Simulation summary

formula, system, functional, remark, result
orthorhombic Hf0.5Zr0.5O2(100) film on an amorphous Al2O3 substrate, "O atom (bonded to 1 Al at 1.76 Å, 1 Hf at 2.09 Å and 1 Zr at 2.12 Å; 5.1 Å from the defect's centre; 0.1 Å into the orthorhombic Hf0.5Zr0.5O2 from the interface) at interstitial O (charge 0; 4.1 Å into the amorphous Al2O3 from the interface) in a stack", PBEsol ΔSCF on HSE06 geometries, atoms' shifts narrowly missed their lab check; one small model of the interface; the alloy is an ordered stand-in; a lower structure may be missing, core-level O 1s binding-energy shift (relative to the same atom without the defect) 0.02 eV; initial-state part of the O 1s shift (relative to the same atom without the defect) 0.00 eV; final-state (screening) part of the O 1s shift (relative to the same atom without the defect) 0.02 eV
clean C54 TiSi2(001) surface, "C atom (bonded to 2 C and 2 Co) of intact adsorbed dicobalt hexacarbonyl tert-butylacetylene, 0.64 nm⁻² coverage", r2SCAN ΔSCF on r2SCAN+rVV10 geometries, "its lab check passed, but had no case like this; the thin slab distorts; the surface is metastable, as it has a lower form; partly dissociated, with a bond stretched by over 18%", "core-level C 1s binding energy (from the Fermi level, calibrated to one measured line) 283.60 eV"
amorphous In-Ga-Zn oxide (In:Ga:Zn = 2:3:1), "O atom (bonded to 1 In, 1 Ga and 1 Zn at 1.81 to 2.06 Å), defect-free, quenched sample 7", r2SCAN with semicore states, such values missed their lab check; a learned potential made the glass, quadrupole coupling C_Q of ¹⁷O 5.14 MHz
SiCl3N(CH3)2* → N(CH3)2* + SiCl3* on the Ni/Si-terminated NiSi(010) surface (b < a < c), -, harmonic transition-state theory on r2SCAN+rVV10//rev-vdW-DF2, "the same calculation in rev-vdW-DF2 missed its lab check on barriers; a lower path, on which other bonds change too, may exist; only an estimate, as no saddle converged", "log10 of the forward rate constant in s⁻¹ (200 °C) 8.9; log10 of the forward rate constant in s⁻¹ (300 °C) 9.3; log10 of the forward rate constant in s⁻¹ (400 °C) 9.6; log10 of the backward rate constant in s⁻¹ (300 °C, per site at unit coverages) -0.7; log10 of the reaction probability per collision from the gas (300 °C) -1.8"